Calculated properties

Task: estimate the OFR2 result for ZrPdSi (Pnma, No. 62) (remark: doubtful: it includes the strain energy of another functional's geometry).
Answer: formation energy -1.01 eV per atom

Q: What does DFT-LDA give for KSrBi (F-43m, No. 216)?
A: The volume is 41.5 Å³ per atom.